Computed values

Compound; System; Functional; Si–N(leaving group) Wiberg bond index; q_IAO(central Si) [e]; net atomic charge of the leaving N from IAO population analysis [e]
second intermediate (IM2) in the aqueous-phase, NH₃-promoted hydrolysis of the Si-N bond of silicon nitride modeled as the cluster Si(OH)₃-NHSi(OH)₃; "3 further explicit waters, etchant at 1 mol/L, associative path; at this point: adduct"; ωB97M-V/SMD//B3LYP-D4; 0.38; 1.86; -0.97
second intermediate in the aqueous cleavage of the Si-N bond of Si(OH)-NH at a corner of the cage Si4(NH)6, whose other corners bear H (a cluster model of silicon nitride) by H3PO4; "3 further explicit waters, etchant at 1 mol/L, associative path; at this point: adduct"; ωB97M-V/SMD//B3LYP-D4; 0.77; 1.76; -1.19